Calculated properties

formula  space group  case  method  DC dielectric constant specified in the AMSET settings  effective polar optical phonon energy [meV]
BaThP2  R-3m  temperature: 600, bands: hse06, carriers: electrons, doping: 19  phonons at Γ and the response to a field (r2SCAN)  32.3  34
BaCu2O2  I41/amd  temperature: 300, bands: hse06, carriers: holes, doping: 19  phonons at Γ and the response to a field (r2SCAN+U)  13.8  25
tetragonal scheelite VBiO₄  -  temperature: 900, bands: hse06, carriers: electrons, doping: 19  phonons at Γ and the response to a field (r2SCAN)  74.7  46
AgInTe2  I-42d  temperature: 600, bands: hse06, carriers: electrons, doping: 19  phonons at Γ and the response to a field (r2SCAN+rVV10)  12.1  20
alpha-SnO  No. 129  temperature: 900, bands: hse06, carriers: electrons, doping: 19  phonons at Γ and the response to a field (r2SCAN)  17.8  58
BiScTe3  Pnma  temperature: 600, bands: hse06, carriers: holes, doping: 19  phonons at Γ and the response to a field (r2SCAN+rVV10)  28.0  14
HfOS  No. 198  temperature: 300, carriers: holes, doping: 19  phonons at Γ and the response to a field (r2SCAN+rVV10)  15.2  54
stannite-type CdCu₂SiTe₄  -  temperature: 600, bands: hse06, carriers: holes, doping: 19  phonons at Γ and the response to a field (r2SCAN)  12.7  19